DFT results

According to rev-vdW-DF2, the reaction CHCHCC* → CHCC* + CH* on Ru(10-15) (remark: not checked against measurements) has an energy of reaction with all species adsorbed separately of -0.24 eV.

According to r2SCAN+rVV10, TiBr4 adsorbed on α-cristobalite SiO2(101) with a mixed termination of 2.4 trimethylsiloxy and 2.4 OH nm⁻² (coverage 0.61 per nm², intact) (remark: not checked against measurements; distant slab atoms move, so it may depend on the cell's size; one of several forms of this termination) has an adsorption energy, defined as E(adsorbate/surface) − E(surface) − E(free adsorbate) of -0.56 eV.